LDA run on 1T-PtS2 (space group P-3m1), Ca substituting for Pt, 1 in 9 finished: calculated width of the largest electronic gap close to E_F = 0.236 eV, calculated HOMO-LUMO gap = 0.000 eV [lab value: undoped PtS2 (P-3m1): band gap 0.95 eV]
HSE06 run on K2HgSeTe (space group P21/m) finished: calculated width of the largest electronic gap close to E_F = 1.500 eV, calculated HOMO-LUMO gap = 1.500 eV
r2SCANh run on K2Ag2GeS4 (space group Fddd) finished: calculated width of the largest electronic gap close to E_F = 2.813 eV, calculated HOMO-LUMO gap = 2.813 eV
HSE06+D3(BJ) run on Hf₄SnSe₁₀ (space group #12), neutral Se vacancy (V_Se) (site 3 of 5), 30-atom host supercell finished: calculated width of the largest electronic gap close to E_F = 0.450 eV, calculated HOMO-LUMO gap = 0.182 eV
HSE06 run on NbVO₅ (space group #129), neutral vanadium vacancy (Vac_V), 28-atom host supercell finished: calculated width of the largest electronic gap close to E_F = 0.872 eV, calculated HOMO-LUMO gap = 0.872 eV, total spin magnetic moment of the cell = 5 μB, maximum local spin moment = 0.987 μB
DD-r2SCANH run on rhombohedral Bi2Te3 (space group R-3m), Si substituting for Te (6-fold site), 1 in 21 (remark: doubtful: the k-mesh, or the interpolation on it, may be too coarse) finished: calculated width of the largest electronic gap close to E_F = 0.768 eV [lab value: undoped Bi2Te3 (tetradymite-type, R-3m): band gap 0.13 eV (300 K)]
HSE06 run on Rb₂K₂OBr₂ (space group #139), neutral O vacancy (V_O), 35-atom host supercell finished: calculated width of the largest electronic gap close to E_F = 1.558 eV
HSE06 run on trirutile Ta₂VO₆, C substituting for O (C_O) (site 1 of 2), site fraction 1/24 (remark: not the ground state; doubtful: the run may have ended in a false, metastable or unconverged electronic or spin state) finished: calculated width of the largest electronic gap close to E_F = 0.528 eV, calculated HOMO-LUMO gap = 0.000 eV, maximum local spin moment = 2.275 μB